Calculated properties

Calculations on a freestanding sheet of CrGeTe3 (on the lattice of CrSiTe3) with PBEsol yield a nearest-neighbor distance averaged over all atoms of 2.576 Å, a thickness excluding van der Waals radii of 3.439 Å and a mean Ge-site bond distance (CN = 4) of 2.540 Å.

Calculations on TiMoTe4 [P4/mmm] (+0.75% biaxial strain in the (001) plane) with SevenNet-0 (machine-learned potential) yield an energy relative to the unstrained structure of 1.249 meV per atom and an average of the two in-plane principal stresses (tension taken as positive) of 1.025 GPa.

Calculations on K2TaNbO6 [P4/mmm] (+3.6% shear strain between [001] and [100]) with r2SCAN+D3(BJ)-ATM (remark: doubtful) yield a directional harmonic mean hole mass ⟨1/mh*⟩⁻¹ of 1.527 m_e.

With MACE-MPA-0 (machine-learned potential), we obtain for Zr2Nb3N5 [R-3m] a cell volume per atom of 11.5 Å^3/atom.

With PBE, we obtain for HgCd4Te5 [Imm2] a cell volume per atom of 36.4 Å^3/atom.

With PBEsol, we obtain for In2ScYN4 [R-3m] (-1.5% uniaxial strain along [11-20]) (remark: without LO-TO splitting) a highest optical phonon frequency at Γ of 586 cm^-1.

Calculations on Sn3PtSe8 [C2/m] (-1% biaxial strain in the (001) plane) with rev-vdW-DF2 yield a maximum first-shell Pt–neighbour separation r_max of 2.541 Å and an out-of-plane strain ε⊥ for the (001) orientation of 0.505 %.

With PBE, we obtain for Al3GaZn6O12 [Cm] (+2% uniaxial strain along [001], other dimensions held) a nearest-neighbor distance averaged over all atoms of 1.961 Å, a minimum first-shell coordination distance d_min of Al of 1.801 Å and a maximum first-shell Al–neighbour separation r_max of 2.093 Å.